First-principles data

At the PET-MAD-S 1.6+D3(BJ) (machine-learned potential) level, the AlAs2Ga(010) surface (Cm) (film 6.0 angstroms in thickness) shows a surface energy of 0.87 J/m2.